First-principles data

With DFT-PBEsol, we obtain for CuRbO [#139] (on the lattice of KCuO) a calculated Eg^dir of 1.127 eV.